Calculated properties

Q: What does ωB97X-D3(BJ) give for the homogeneous gas-phase protolytic reaction between B(CH3)(NH2)2 and NH3 producing B(NH2)3 and CH4?
A: The ΔS of reaction at 1 bar and 298 K is 3.2 J/(mol K) and the zero-point energy difference (products minus reactants) is -4.2 kJ/mol.

Task: estimate the PBEsol on HSE06 geometries result for Sc on Si's site next to Ti on Si's site in 4H-SiC (P63mc) (4H polytype, charge 0, spin 1/2, on the quasi-cubic site of Si and the quasi-cubic site of Si, about C1 symmetry, nucleus: C with 4 Si at 1.90 to 1.93 Å, 3.19 Å from the atom with the most spin).
Answer: A_iso(¹³C) 2.40 MHz, dipolar part of the ¹³C hyperfine interaction, (A∥ − A_iso)/2 3.63 MHz and N↑ − N↓ in the atom's Voronoi cell 0.033 electrons

Task: estimate the HISS result for Mg(Cu) in cuprite (Cu2O) (net spin 1 μB at charge 0 and 0 μB at charge -1, in a metastable form at charge -1) (remark: it has rearranged away from the named sites; such values missed their lab check).
Answer: E(q = 0, R_eq of q = -1) − E(q = 0, R_eq of q = 0) 0.31 eV

Task: estimate the r²SCAN+rVV10 result for the band of the bend of GeH bonded to three Ge (10 modes per cell) at the reacting site before the step Ge-H* + Hf(NMe2)4 → Ge-Hf(NMe2)3* + HNMe2 on H-passivated Ge(111) surface with one H bonded to each top-layer Ge (1.2 nm² cell) (remark: not checked against measurements).
Answer: IR intensity per cell with the field normal to the surface 0.0 km/mol

Q: What does DFT-r2SCAN give for an O atom (bonded to 2 Ga and 1 Zn; 2.75 Å from the defect) at an O vacancy holding one H (charge +1; as H on metal; the missing O was bonded to 2 Ga and 1 Zn; nearest metals Zn at 1.9 Å, Ga at 2.0 Å, Ga at 2.4 Å, Zn at 3.2 Å and Ga at 3.3 Å) in amorphous gallium-zinc oxide (1:2 Ga:Zn) (remark: not checked against measurements; a learned potential made the glass; without the cell's charged background, about 0.2 eV higher per unit of positive charge; with the core hole its sign may differ)?
A: The initial-state O 1s core-level shift (CLS) from the mean O binding energy in the defect-free film is 0.30 eV and the O 1s binding energy shift in the initial-state approximation, relative to the same atom without the defect is 0.37 eV.

Task: estimate the PBE0-D3(BJ)/SMD//B3LYP-D4 result for the Si–O cleavage reaction Si(OSiH3)(CH3)2–OSiH3 + HF + HCl in water (cluster model of low-k OSG) (3 further explicit waters, etchant at 1 mol/L, its parts already together, associative path) (remark: this method missed its lab check).
Answer: ΔG‡ at 25 °C (maximum rise in G from the reactants or any prior minimum) 83.5 kJ/mol and decadic logarithm of the Eyring–Polanyi rate per bond in s⁻¹ at 25 °C with the pre-formed etchant complex at 1 mol dm⁻³ -1.8

Q: What does r²SCAN+rVV10 give for one adsorbed Ge atom on an Mo(211) substrate (remark: the slab's magnetism may be an artefact)?
A: The closest Mo separation at the diffusion saddle point (lowest-barrier hop) is 2.58 Å, the height h at the TS of the most favorable hop, above the top atom of the clean surface is 1.33 Å, the Bader charge in the transition state (TS) of the easiest hop is -0.43 e and the adatom local spin magnetic moment, magnitude, by Hirshfeld analysis at the saddle of the minimum-barrier hop is 0.01 Bohr magnetons.

Task: estimate the r²SCAN+rVV10 result for the band of the Si-H stretch of SiH3 bonded to Si (one mode per cell) at the reacting site after the step Si2H6(g) → Si2H5* + H* (at an adatom and the nearest rest atom (bare Si and bare Si)) on clean Si(111)(2×2) with adatoms (1.5 nm² cell) (remark: not checked against measurements; the product may have lower forms).
Answer: IR intensity per cell with the field normal to the surface 19 km/mol

Q: What does r²SCAN+rVV10 give for single Cs atom on free-standing monolayer 1H-WS2 with a V_WS3 vacancy complex (one W and three neighbouring S, cut from the upper face) (where it lands from below)?
A: The electrons lost by Cs according to Bader charge analysis is 0.88 e, the Hirshfeld magnetic moment of Cs is 0.01 Bohr magnetons, the M_tot is 1 Bohr magnetons, the shortest Cs–S interatomic distance is 3.62 Å and the shortest Cs–W interatomic distance is 4.04 Å.

Q: What does harmonic transition-state theory on r²SCAN+rVV10//rev-vdW-DF2 give for the reaction Ru(dmbd)(CO)3* → Ru(dmbd)(CO)2* + CO* on Al-terminated RuAl(100) precovered with 1.9 CH3CH(CH2)CH3 per nm² (1.61 nm² cell, dmbd: 2,3-dimethylbutadiene) (remark: the same calculation in rev-vdW-DF2 missed its lab check on clean surfaces' barriers; the saddle has no imaginary mode on a rigid slab; any barrier to entering the layer is left out; may be too fast, as any rise to the separated fragments isn't counted)?
A: The log10 of the probability of reaction per impinging gas molecule at 300 °C, provided the layer does not block it is -0.3.

Q: What does r²SCAN ΔSCF on r²SCAN+rVV10 geometries give for a surface Zn atom (bonded to 3 O, and to N of the adsorbate; 1.0 Å below the adsorbate-free surface's top heavy atom) beside intact adsorbed HfCp(NMe2)3 on hydroxylated w-ZnO(0001) with a bridging OH coverage of 5.6 nm⁻² (coverage 0.92 per nm²) (remark: its lab check passed, but had no case like this; the slab has an unscreened polarization field; partly dissociated, with a bond stretched by over 18%; the slab's own field lowers the top's lines by roughly 0.2 eV against the substrate's; its calibration, in a metal, may not carry over; a bond of the surface opens; less sure, as electrons probably drifted into a level that the hole pulls down)?
A: The Zn 2p3/2 BE (vs. E_vac of the adsorbate-free surface, one-point calibration to experiment) is 1024.13 eV.

Task: estimate the DFT-r2SCAN result for the Fe(Ga)-Zn(Ga) complex in wurtzite GaN (net spin 4 μB at charge 0 and 5 μB at charge -1, in a metastable form at charge 0) (remark: such barriers missed their lab check, and real ones can be far lower).
Answer: classical e⁻ capture barrier (CCD curve crossing, q_initial = 0) 0.72 eV, Marcus barrier for electron capture in charge state 0 1.30 eV and Marcus barrier height for hole trapping at the defect with charge -1 0.03 eV

Q: What does DFT-r2SCAN give for an O atom (bonded to 1 In and 3 Zn; 3.74 Å from the defect) at an O vacancy (charge +2; the missing O was bonded to 4 In; nearest metals In at 2.2 Å, In at 2.3 Å, In at 2.4 Å, In at 2.8 Å and Zn at 3.2 Å) in amorphous indium-zinc oxide (1:1 In:Zn) (remark: such values missed their lab check; a learned potential made the glass; the sign means little, as η is near 1)?
A: The ¹⁷O QCC (C_Q) is -3.06 MHz and the EFG asymmetry parameter η is 0.98.

Task: estimate the DFT-PBEsol result for a-Ti54Si36C10 (melt-quenched) (remark: some light atoms bonded to each other; a learned potential made the glass).
Answer: electronic density of states at the Fermi energy 0.68 states/(eV atom)

Task: estimate the r²SCAN with semicore states result for an In atom (bonded to 4 O at 1.98 to 2.05 Å) in amorphous indium-gallium oxide (2:1 In:Ga) (defect-free, quenched sample 6) (remark: such values missed their lab check, which had only other elements; a learned potential made the glass; the sign means little, as η is near 1).
Answer: ¹¹⁵In C_Q 227 MHz

Q: What does r²SCAN-D4//ωB97X-D3(BJ) give for the product complex of the gas-phase ligand exchange Rh(Me-amd)(CO)2 + GeH4 → RhH(CO)2 + GeH3N(C(CH3)(NCH3))(CH3) (singlet; Me-amd: N,N'-dimethylacetamidinate) (remark: not checked against measurements)?
A: The enthalpy relative to the separated reactants at 298 K is -2.8 kJ/mol.